{"compound": "ScInGaAlS6", "space_group": "R3, No. 146", "method": "PW91", "remark": "doubtful: it includes the strain energy of another functional's geometry", "energy of mixing from In2GaAlS6 and Sc2GaAlS6 in the R3 structure [meV/atom]": -1.906}